Computed values

Q: What does AFQMC give for LiCl [P6₃/mmc]?
A: The E_coh is 3.608 eV atom⁻¹.
As measured, LiCl (Fm-3m) has a cohesive energy of 162.6 kcal/mol, or 3.526 eV per atom (298 K).

Task: estimate the AFQMC result for MgCdZnS₃ [Cm].
Answer: E_coh 3.352 eV atom⁻¹

Q: What does AFQMC give for KBiTeSe [R3m]?
A: The E_coh is 2.912 eV atom⁻¹.

Task: estimate the AFQMC result for NiAs-type BaO.
Answer: E_coh 5.077 eV atom⁻¹
When BaO (Fm-3m) is measured, the cohesive energy is 983 kJ/mol (298 K, standard enthalpy of atomisation).

Q: What does AFQMC give for GaSiCN [P3m1]?
A: The E_coh is 5.578 eV atom⁻¹.

Q: What does AFQMC give for Zn2GeO4 [I-42m]?
A: The E_coh is 4.303 eV atom⁻¹.

Task: estimate the AFQMC result for SrSnSe₂ [Cm].
Answer: E_coh 3.978 eV atom⁻¹

Task: estimate the AFQMC result for GeSi2 [C2/m].
Answer: E_coh 4.519 eV atom⁻¹

Task: estimate the AFQMC result for SrZnAl₂O₅ [C2].
Answer: E_coh 5.437 eV atom⁻¹

Q: What does AFQMC give for cubic perovskite SrSiO₃?
A: The E_coh is 5.990 eV atom⁻¹.

Q: What does AFQMC give for GeSe [Pmn2₁]?
A: The E_coh is 3.395 eV atom⁻¹.
When GeSe (Pnma) is measured, the cohesive energy is 3.33 eV per atom (heats of formation).

Q: What does AFQMC give for KAlGeO4 [I-4]?
A: The E_coh is 5.277 eV atom⁻¹.